compound & symmetry & system & theory & remark & largest spin moment on one atom [μB] \\
\hline
ilmenite-type nickel(II) titanate & - & Rh$_\text{Ni}$ defect, 1 in 8 & r²SCAN & not the ground state & 1.657 \\
PaCl$_{4}$ (protactinium tetrachloride) & I4$_{1}$/amd, tetragonal & (001) surface plane, 11.2 Å film & TASK & - & 1.150 \\
Cr$_{2}$Sr$_{3}$O$_{8}$ & R-3m, rhombohedral & - & GGA-PBEsol & doubtful: differences from other cells or methods may come from unequal k-meshes, smearings or other settings & 0.765 \\
MoSc$_{2}$CaO$_{6}$ & R3, rhombohedral & H$_\text{O}$ defect (4-fold site), 1 in 24 & GGA-PBEsol & doubtful: two programs disagree under PBEsol & 1.353 \\
In$_{5}$KS$_{8}$ & C2/m, monoclinic & neutral V$_\text{In}$ defect (site 3 of 3), 28-atom cell & MS1 & doubtful: the cell, or its vacuum, may be too small for this result & 0.293 \\
Cu$_{4}$As$_{4}$ClF$_{19}$ & P1, triclinic & - & PBEsol+D3(BJ) & not the ground state & 0.001 \\
1T-vanadium disulfide & - & - & HISS & - & 1.158 \\
Ni$_{4}$CaO$_{8}$ & R-3m, rhombohedral & - & r2SCAN+rVV10 & - & 1.690 \\
MoZnInF6 & P312 & (11-20) surface, 5.5 Å film & r²SCAN & - & 1.834 \\
FeNb2O6 & C2/m & (010) surface, 3.7 Å film & HSEsol & - & 3.495 \\
Bi$_{2}$GdO$_{4}$Cl & P4/mmm, tetragonal & under -3% of biaxial strain in the (001) plane & TM & - & 6.742 \\
CaTiF6 & R-3 & In substituting for Ti, 1 in 4 & GGA-PBEsol & - & 0.112 \\